compound & symmetry & theory & result \\
\hline
VWMo$_6$ & P4/mmm, no. 123 & DFT (r2SCAN) & V$_{zz}$(V) 0.08 ×10²¹ V/m²; asymmetry parameter of the electric field gradient at V 0.00; magnitude of the V quadrupole coupling constant 0.095 MHz; maximum vanadium nuclear quadrupole resonance (NQR) frequency 0.020 MHz; V$_{zz}$(W) -0.78 ×10²¹ V/m²; asymmetry parameter of the electric field gradient at W 0.00 \\
Sr$_2$Pd$_3$Sn$_5$ & Ibam, no. 72 & DFT (r2SCAN) & ρλ product along the least favorable axis 27.4 ×10⁻¹⁶ Ω m² \\
Ti$_2$NbIr$_5$ & Pbam, no. 55 & DFT (r2SCAN) & average interband dielectric loss factor ε″ over the 800–2500 nm band 50 \\
SrPdGaSi$_2$ & I-4m2, no. 119 & DFT (r2SCAN) & reflectance at 450 nm 50 %; reflectance at 550 nm 49 %; reflectance at 633 nm 47 %; reflectance at 650 nm 46 % \\